DFT results

Formula & Space group & Case & Method & Remark & Result \\
\hline
a-GaZnO (Ga:Zn = 1:1) & - & Ga atom (neighbours O at 1.81, 1.88, 1.90 and 2.25 Å; H at 1.66 Å; nearest metal Zn at 2.75 Å; 1.66 Å from the defect) at an O vacancy holding one H (charge -1; as H on metal; the missing O was bonded to 2 Ga and 1 Zn; nearest metals Zn at 1.7 Å, Ga at 1.9 Å, Zn at 2.5 Å, Zn at 3.0 Å and Ga at 3.1 Å) & LAK ΔSCF on r2SCAN geometries & not checked against measurements; a learned potential made the glass; metals trap two of the electrons; includes a lasting rearrangement of the glass; without the cell's charged background, about 0.2 eV higher per unit of positive charge & Ga 2p core-level shift (CLS) from the mean Ga binding energy in the pristine film -0.10 eV \\
ordered In0.5Al0.5P & No. 115 & In-site Hf (HfIn), dopant-favourable growth limit, (Δμ_Hf, Δμ_In) = (-2.71, -0.6) eV with respect to the elements & r2SCAN with HSE06 band edges + a polaron self-interaction correction & not checked against measurements & formation energy at the VBM for charge state 0 2.46 eV \\
the gas-phase ligand exchange ScH2Cl + AlH3 → ScH3 + AlH2Cl & - & - & collision-limit rate theory on r2SCAN-D4//ωB97X-D3(BJ) & not checked against measurements; no saddle was found, and the real rate may be far lower; the pair may be trapped as a complex & common logarithm of an upper bound on the second-order rate coefficient in cm³ molecule⁻¹ s⁻¹ at 100 °C in the infinite-pressure limit -19.4; common logarithm of an upper bound on the second-order rate coefficient in cm³ molecule⁻¹ s⁻¹ at 200 °C in the infinite-pressure limit -17.2; common logarithm of an upper bound on the second-order rate coefficient in cm³ molecule⁻¹ s⁻¹ at 300 °C in the infinite-pressure limit -15.8; common logarithm of an upper bound on the second-order rate coefficient in cm³ molecule⁻¹ s⁻¹ at 400 °C in the infinite-pressure limit -14.8 \\
monoclinic zirconium dioxide & - & Zr-site Bi (BiZr), charge 0, spin 1/2, about C1 symmetry, nucleus: Zr with 7 O at 2.05 to 2.28 Å, 3.95 Å from the atom with the most spin & r2SCAN on HSE06 geometries & this charge is never the stable one; the isotropic part is numerically unsure by about 3 MHz; the isotropic part lacks core polarization; in a test radical the isotropic part was over 25% off the all-electron value & a_iso(⁹¹Zr) -3.42 MHz \\
cubic yttria & - & Y-site Bi (BiY), Y site with O coordination number 6 and average bond distance 2.28 Å, supercell moment 0 μB for charge 0, 1 μB for charge -1 & DFT (r2SCAN) & one charge is never the lowest (negative U); this method missed its lab check & acceptor ionization energy (0/-1) 4.01 eV; (0/-1) CTL below the CBM 0.66 eV \\
monoclinic HfO2 & P21/c & Ti on Hf's site next to interstitial N, net spin 0 μB at charge +1 and 1 μB at charge 0, in a metastable form at charge +1 & hybrid DFT (HSE06) & one charge is never the lowest (negative U); such values missed their lab check & free-to-bound emission linewidth at 0 K (electron capture in charge state +1) 0.58 eV \\
Si (silicon) & No. 227 & ordered N-for-Si substitution (1 per 16 Si sites), neutral Si15N supercell, space group R3m, (111)[11-2] shear, all other stress components relaxed & HSE06 on r2SCAN geometries & not checked against measurements; the structure may change to another form before the highest stress; the cell distorts with no load, and only one orientation of that was followed; earlier instabilities weren't tested & ideal shear strength (estimated at the r2SCAN peak strain) 5.89 GPa \\
Ge(100)-(2×1), with one H on each dimer atom, after adsorbing 6.3 O per nm² & - & reaction 1/2 O2(g) → O(surface), 1.28 nm² cell & r2SCAN+rVV10 & this method missed its lab check on metals; a rebuilt layer, which a real surface needn't reach & ΔEr averaged over coverage from 0 to this value -2.70 eV; average reaction energy from 3.1 per nm² to this coverage -2.74 eV \\
zinc at the Σ3 (111) coherent twin boundary with a [1-10] tilt axis in fcc iridium & - & sitting substitutionally on Ir positions, solute excess counted as 3.12 solute atoms per nm² & r2SCAN + Landauer transport & this method missed its lab check on pure metals' clean boundaries; may not be converged & increase in resistance-area product over the clean boundary 0.257 fΩ m²; RA 0.354 fΩ m²; mean electron reflectivity 40.1 %; Landauer conductance per unit area 1.131 ×10¹⁵ S/m² \\
tetragonal PTO & - & Ti-site vanadium & hybrid DFT (HSE06) & this method missed its lab check on levels & zero-phonon line for electron capture in charge state +1 2.07 eV; lattice reorganization energy λ (e⁻ capture, initial q = +1) 0.92 eV; ⟨ħω⟩ (e⁻ capture, initial q = +1) 84 meV; HR factor S, lower limit (e⁻ capture, charge state +1) 10.9; classical electron capture barrier ΔEb (initial charge +1) 0.36 eV; emission peak energy for radiative electron capture in charge state +1 1.15 eV \\
layered hexagonal (held flat) BeO with Zn on 41.7% of the cation sites & - & stress-free, one quasi-random Be28Zn20O48 cell & DFT (r2SCAN) & not checked against measurements & unit-cell dimension a 2.989 Å; c-axis lattice constant 4.776 Å \\
O2 adsorbed on Rh(111) precovered with 1.3 hfac per nm² & - & 1.57 nm² cell, hfac: hexafluoroacetylacetonate & optB88-vdW//rev-vdW-DF2 & the same calculation in rev-vdW-DF2 missed its lab check on clean surfaces & adsorption energy E_ads (negative = bound) -1.76 eV \\